Computed values

Ir(CH₂CHCH₂)₃* → Ir(CH₂CHCH₂)₂(CH₂CHCH)* + H* on Ir(111) precovered with 7.4 O/nm², 1.61 nm² surface supercell by harmonic transition-state theory on optB88-vdW//rev-vdW-DF2 (remark: the same calculation in rev-vdW-DF2 missed its lab check on clean surfaces' barriers; the barrier may be too low, as DFT didn't follow the whole path; may be too fast, as any rise to the separated fragments isn't counted) → log10 of the forward rate constant in s⁻¹ (200 °C) 4.0, log10 of the forward rate constant in s⁻¹ (300 °C) 5.6, log10 of the forward rate constant in s⁻¹ (400 °C) 6.8
(CH₃)₂NNH₂* dissociation into N(CH₃)₂* and NH₂* on Ru(0001) with 5.9 preadsorbed CH₃ per nm², 1.02 nm² surface supercell by harmonic transition-state theory on optB88-vdW//rev-vdW-DF2 (remark: the same calculation in rev-vdW-DF2 missed its lab check on clean surfaces' barriers; may be too fast, as any rise to the separated fragments isn't counted) → log10 of the forward rate constant in s⁻¹ (200 °C) 8.1, log10 of the forward rate constant in s⁻¹ (300 °C) 8.8, log10 of the forward rate constant in s⁻¹ (400 °C) 9.3
HCOOH* → COOH* + H* on Mo(321) precovered with 6.3 Br/nm², 1.11 nm² surface supercell by harmonic transition-state theory on r²SCAN+rVV10//rev-vdW-DF2 (remark: the same calculation in rev-vdW-DF2 missed its lab check on clean surfaces' barriers) → log10 of the forward rate constant in s⁻¹ (200 °C) 8.3, log10 of the forward rate constant in s⁻¹ (300 °C) 9.1, log10 of the forward rate constant in s⁻¹ (400 °C) 9.6, log10 of the backward rate constant in s⁻¹ (300 °C, per site at unit coverages) 2.9
Rh(acac)(CO)₂* → Rh(CO)₂* + acac* on Rh(211) with 5.6 CH₃ nm⁻² preadsorbed, 1.78 nm² cell, acac: acetylacetonate by harmonic transition-state theory on RPBE//rev-vdW-DF2 (remark: may be too fast, as any rise to the separated fragments isn't counted; the reactant is unbound in this method, so this means little) → log10 of the forward rate constant in s⁻¹ (200 °C) 9.5, log10 of the forward rate constant in s⁻¹ (300 °C) 10.0, log10 of the forward rate constant in s⁻¹ (400 °C) 10.4